Within ωB97M-V//ωB97X-D3(BJ), H⁺ fragment ion production via e⁻ + AlH2(PH3) → AlH(PH3) + H⁺ + 2e⁻ in the gas phase (remark: not checked against measurements) is found to have a thermodynamic threshold energy at 0 K of 15.68 eV. Within r2SCAN-D4//ωB97X-D3(BJ), the gas-phase ion-pair formation e⁻ + PtO(OH)2 → Pt(OH)2⁺ + O⁻ + e⁻ (remark: not checked against measurements; a ground state's spin is unsure) is found to have a thermodynamic threshold energy at 0 K of 11.41 eV. Within B2GP-PLYP-D3(BJ)//ωB97X-D3(BJ), the gas-phase dissociative ionization e⁻ + PO(OMe) → P(OMe) + O⁺ + 2 e⁻ (remark: not checked against measurements) is found to have a thermodynamic threshold energy at 0 K of 20.68 eV. Within r2SCAN-D4//ωB97X-D3(BJ), the gas-phase dissociative ionization e⁻ + InMe3(NHMe2) → InMe3 + HNMe2⁺ + 2 e⁻ (remark: not checked against measurements) is found to have a thermodynamic threshold energy at 0 K of 8.74 eV. Within CCSD(T)//ωB97X-D3(BJ), ion-pair production in the gas phase (e + GaH(PH3) → PH3⁺ + GaH⁻ + e) (remark: not checked against measurements) is found to have a thermodynamic threshold energy at 0 K of 9.88 eV. the gas-phase dissociative ionization e⁻ + Co(CO)(NO)(NCMe) → Co(NO)(NCMe) + CO⁺ + 2 e⁻ (NCMe: acetonitrile) was studied in B2GP-PLYP-D3(BJ)//ωB97X-D3(BJ) (remark: not checked against measurements), where its thermodynamic threshold energy at 0 K equals 15.78 eV. Within B2GP-PLYP-D3(BJ)//ωB97X-D3(BJ), the gas-phase dissociative electron attachment e⁻ + TiO(OH)2 → TiO(OH) + OH⁻ (remark: not checked against measurements) is found to have a thermodynamic threshold energy at 0 K of 3.68 eV. Within r2SCAN-D4//ωB97X-D3(BJ), the gas-phase dissociative ionization e⁻ + BiCl3 → BiCl2⁺ + Cl + 2 e⁻ (remark: not checked against measurements) is found to have a thermodynamic threshold energy at 0 K of 11.48 eV. Within CCSD(T)//ωB97X-D3(BJ), ScFCl⁻ formation by electron attachment to gas-phase ScFCl2 with loss of a neutral chlorine atom (remark: not checked against measurements; spin-contaminated) is found to have a thermodynamic threshold energy at 0 K of 3.94 eV. Within r2SCAN-D4//ωB97X-D3(BJ), the gas-phase ion-pair formation e⁻ + ZrCl4(NMe3) → ZrCl4⁻ + NMe3⁺ + e⁻ (remark: not checked against measurements) is found to have a thermodynamic threshold energy at 0 K of 6.90 eV. the gas-phase DEA channel Pt(PF3)4 + e⁻ → Pt(PF3)3 + PF3⁻ was studied in PBE0-D3(BJ)//ωB97X-D3(BJ) (remark: not checked against measurements), where its thermodynamic threshold energy at 0 K equals 1.57 eV. Within CCSD(T)//ωB97X-D3(BJ), the gas-phase DEA channel Se(NCO)2 + e⁻ → Se(NCO)⁻ + NCO (remark: not checked against measurements) is found to have a thermodynamic threshold energy at 0 K of -0.12 eV. the gas-phase dissociative electron attachment e⁻ + MoCpMe2 → MoMe2⁻ + Cp was studied in ωB97M-V//ωB97X-D3(BJ) (remark: not checked against measurements; a ground state's spin is unsure), where its thermodynamic threshold energy at 0 K equals 2.81 eV. Within ωB97M-V//ωB97X-D3(BJ), the gas-phase dissociative electron attachment e⁻ + AcOMe → OAc⁻ + CH3 (parent molecule: methyl acetate) (remark: not checked against measurements) is found to have a thermodynamic threshold energy at 0 K of 0.54 eV. Within CCSD(T)//ωB97X-D3(BJ), the gas-phase dissociative ionization e⁻ + CH2tBu → Me2C=CH2⁺ + CH3 + 2 e⁻ (parent molecule: neopentyl radical) (remark: not checked against measurements) is found to have a thermodynamic threshold energy at 0 K of 10.02 eV. Within r2SCAN-D4//ωB97X-D3(BJ), the gas-phase dissociative electron attachment e⁻ + SnMeCl → SnMe⁻ + Cl (remark: not checked against measurements) is found to have a thermodynamic threshold energy at 0 K of 2.98 eV. Cl⁺ fragment ion production via e⁻ + CClBrI → CBrI + Cl⁺ + 2e⁻ in the gas phase was studied in B2GP-PLYP-D3(BJ)//ωB97X-D3(BJ) (remark: not checked against measurements), where its thermodynamic threshold energy at 0 K equals 15.95 eV. Within r2SCAN-D4//ωB97X-D3(BJ), ion-pair production in the gas phase (e + W(CO)2(PH3) → CO⁺ + W(CO)(PH3)⁻ + e) (remark: not checked against measurements) is found to have a thermodynamic threshold energy at 0 K of 15.62 eV. Within PBE0-D3(BJ)//ωB97X-D3(BJ), the gas-phase dissociative ionization e⁻ + AlMe(Me-amd) → Al(Me-amd) + CH3⁺ + 2 e⁻ (Me-amd: N,N'-dimethylacetamidinato) (remark: not checked against measurements) is found to have a thermodynamic threshold energy at 0 K of 12.12 eV. Within r2SCAN-D4//ωB97X-D3(BJ), the dissociative attachment process e + B2Br4 → Br⁻ + BBr2BBr in the gas phase (parent molecule: diboron tetrabromide) (remark: not checked against measurements) is found to have a thermodynamic threshold energy at 0 K of 0.47 eV. the SnBr2⁺ + Br + 2e⁻ channel in electron ionization of gaseous SnBr3 was studied in r2SCAN-D4//ωB97X-D3(BJ) (remark: not checked against measurements), where its thermodynamic threshold energy at 0 K equals 11.00 eV. the gas-phase dissociative ionization e⁻ + Li(dmae) → Li + dmae⁺ (rearranged) + 2 e⁻ (dmae: 2-dimethylaminoethoxo) was studied in ωB97M-V//ωB97X-D3(BJ) (remark: not checked against measurements), where its thermodynamic threshold energy at 0 K equals 9.10 eV. the CrCl3⁺ + Cl + 2e⁻ channel in electron ionization of gaseous CrCl4 was studied in PBE0-D3(BJ)//ωB97X-D3(BJ) (remark: not checked against measurements), where its thermodynamic threshold energy at 0 K equals 12.65 eV. the gas-phase dissociative electron attachment e⁻ + AlMe2(tBu) → AlMe2⁻ + tBu was studied in ωB97M-V//ωB97X-D3(BJ) (remark: not checked against measurements), where its thermodynamic threshold energy at 0 K equals 2.11 eV. the gas-phase dissociative ionization e⁻ + tBuSH → StBu + H⁺ + 2 e⁻ (parent molecule: tert-butanethiol) was studied in CCSD(T)//ωB97X-D3(BJ) (remark: not checked against measurements), where its thermodynamic threshold energy at 0 K equals 17.33 eV. Within PBE0-D3(BJ)//ωB97X-D3(BJ), the gas-phase dissociative ionization e⁻ + Si(NHtBu)2 → Si(NHtBu) + NHtBu⁺ (rearranged) + 2 e⁻ (remark: not checked against measurements) is found to have a thermodynamic threshold energy at 0 K of 8.75 eV. the gas-phase dissociative ionization e⁻ + MoCpF → MoCp⁺ + F + 2 e⁻ was studied in PBE0-D3(BJ)//ωB97X-D3(BJ) (remark: not checked against measurements), where its thermodynamic threshold energy at 0 K equals 12.17 eV. the gas-phase ion-pair formation e⁻ + BMe(OH)2 → BMe(OH)⁺ + OH⁻ + e⁻ was studied in PBE0-D3(BJ)//ωB97X-D3(BJ) (remark: not checked against measurements), where its thermodynamic threshold energy at 0 K equals 10.81 eV. the formation of the CHFCFCF2⁺/F⁻ ion pair in electron collisions with free CF3CF=CHF molecules (parent molecule: (Z)-1,2,3,3,3-pentafluoropropene) was studied in ωB97M-V//ωB97X-D3(BJ) (remark: not checked against measurements), where its thermodynamic threshold energy at 0 K equals 9.59 eV. Within ωB97M-V//ωB97X-D3(BJ), the gas-phase dissociative electron attachment e⁻ + Mo(iPrCp)H2 → Mo(iPrCp)H + H⁻ (remark: not checked against measurements; a ground state's spin is unsure) is found to have a thermodynamic threshold energy at 0 K of 2.07 eV. the gas-phase dissociative electron attachment e⁻ + InMe(SH) → In(SH) + CH3⁻ was studied in PBE0-D3(BJ)//ωB97X-D3(BJ) (remark: not checked against measurements), where its thermodynamic threshold energy at 0 K equals 0.93 eV. the gas-phase dissociative ionization e⁻ + Ir(C5Me5)(cod) → Ir(C5Me5) + cod⁺ + 2 e⁻ (cod: 1,5-cyclooctadiene) was studied in PBE0-D3(BJ)//ωB97X-D3(BJ) (remark: not checked against measurements; a ground state's spin is unsure), where its thermodynamic threshold energy at 0 K equals 13.62 eV.